| Formula | System | Functional | Remark | O 1s core-level binding energy shift relative to the O average in the defect-free film [eV] |
|---|---|---|---|---|
| amorphous InGaZnO4 | O atom (neighbours Ga at 1.91 Å (which has 5 O), Zn at 2.01 Å (4 O), In at 2.17 Å (5 O), In at 2.21 Å (5 O); 2.6 Å from the defect) at an O vacancy (charge +2; the missing O was bonded to 2 In, 1 Ga and 1 Zn; nearest metals In at 2.3 Å, Zn at 2.4 Å, In at 2.5 Å, Ga at 2.8 Å and Zn at 3.3 Å) | r²SCAN ΔSCF | not checked against measurements; a learned potential made the glass; without the cell's charged background, about 0.2 eV higher per unit of positive charge | 1.11 |